Calculated properties

| Crystal | System | Method | Remark | Spin-up specific resistance [fΩ m²] | AR_↓ [fΩ m²] |
|---|---|---|---|---|---|
| Mn at the Σ9 (221)[1-10] symmetric tilt grain boundary in fcc Rh | substituting for Rh, 4.62 solute atoms per nm² | LDA + Landauer transport | the same calculation in r2SCAN missed its lab check on pure metals' clean boundaries; what a magnetic solute adds depends strongly on the functional; may not be converged | 0.848 | 1.24 |
| Co substituting for Al at the Σ11 (113)[1-10] symmetric tilt grain boundary in L12 Al3Sc | 1.81 solute atoms per nm² | r2SCAN + Landauer transport | this method missed its lab check on pure metals' clean boundaries; the solute hardly binds there; the solute's site lies off the boundary plane; what a magnetic solute adds depends strongly on the functional; the functionals differ on the solute's moment; may not be converged | 3.77 | 3.62 |
| Co substituting for Ni at the Σ3 (111)[1-10] symmetric tilt grain boundary in CsCl-type NiAl | 7.04 solute atoms per nm² | LDA + Landauer transport | the same calculation in r2SCAN missed its lab check on pure metals' clean boundaries; what a magnetic solute adds depends strongly on the functional; the functionals differ on the solute's moment; may not be converged; its magnetic state is unsure | 1.82 | 1.82 |
| Mn substituting for Cu at the Σ5 (310)[001] symmetric tilt grain boundary in θ-CuAl2 | 2.2 solute atoms per nm² | r2SCAN + Landauer transport | this method missed its lab check on pure metals' clean boundaries; may include another fault beside the boundary; the solute hardly binds there; the solute's site lies off the boundary plane; the functionals differ widely on the added resistance; what a magnetic solute adds depends strongly on the functional; the functionals differ on the solute's moment; may not be converged | 1.15 | 1.68 |